DFT results

1. BaCaZn2Ga2 (P-3m1, #164), Cd substitutional on Ga, on 1 of 8 sublattice sites: vdW-DF-cx (remark: doubtful: it includes the strain energy of another functional's geometry) substitution energy 0.5 eV
2. NiSnBi, film, in (11-20) orientation,, thickness: approx. 8 Å, indexing: ordered cell, substitution: In for outermost Sn: r²SCAN density of states within about 0.2 eV of the Fermi level 0.656 states/eV per atom
3. rubidium silver bismuth chloride(100) slab (I4/m, #87), 3.7 Å thick layer: r²SCAN electron affinity 5.4 eV
4. Ba2MgO3(001) slab (C2/c, #15), 18.7 Å thick layer: WC (remark: doubtful: it includes the strain energy of another functional's geometry) surface energy 0.9 J/m2
5. HfIr2Zn (Fm-3m), (110) surface, 4.4 Å film: optB86b-vdW (remark: doubtful: it includes the strain energy of another functional's geometry) surface energy 2.2 J/m2
6. NbSe3 (P21/m): rev-vdW-DF2 density of states within about 0.4 eV of the Fermi level 0.353 states/eV per atom
7. Ta3Ni (Pm-3n, #223): r²SCAN density of states within about 0.4 eV of the Fermi level 0.968 states/eV per atom
8. BaSr2O (Fd-3m, #227), La substitutional on Sr, on 1 of 16 sublattice sites: GGA-PBEsol (remark: doubtful) substitution energy -0.4 eV
9. GeS2 (P42/nmc): HSE06+D3(BJ) calculated widest gap near the Fermi level 2.365 eV, calculated gap between filled and empty levels 2.365 eV; vs experiment: GeS2 (phase not stated): band gap = 3.4 eV
10. FeSeS(010) slab (P21/c, #14), 5.5 Å thick layer: HISS calculated smallest direct gap 2.963 eV
11. TaTiSi2 (R-3m, #166): GGA-PBEsol volume 16 Å³/atom
12. Pb4S2SeTe (R-3m, #166), neutral Pb on the Te site, 32-atom supercell, referenced to the pure elements: r²SCAN defect formation energy 2.6 eV